DFT results

Formula, Space group, System, Functional, Remark, Result
aluminum vanadium carbide (AlVC2), "R3m, #160", -, PBEsol, -, electron effective mass 0.67 m_e
barium tin nitride (BaSnN3), "Pm-3m, #221", pressurized to 1.5 GPa, r2SCAN, -, volume 15 Å³/atom
lithium manganese vanadium oxide (Li2MnV3O8), "P63mc, #186", -, PBE, -, largest spin moment on one atom 4.009 μB
lead strontium niobium oxide (PbSrNb2O6), "P4/mmm, #123", (001) in-plane biaxial strain of -2.4%, PBE, -, volume 13 Å³/atom
GeTiO3, P4mm, -, PET-MAD-S 1.6 (machine-learned potential), -, lowest optical phonon at the zone centre (negative if imaginary) -126.0 cm⁻¹
hafnium tungsten oxide (HfWO5), "Cm, #8", -, PBE, doubtful: it includes the strain energy of another functional's geometry, formation energy -2.7 eV/atom
CoNiCu, Cm, -3% uniaxial strain along [010], EAM (force field), -, "energy relative to the unstrained cell 7.279 meV/atom; uniaxial stress, positive in tension -7.264 GPa"
sodium lithium barium arsenide (NaLiBa2As2), "P-62m, #189", -, PBE, -, electron effective mass 0.19 m_e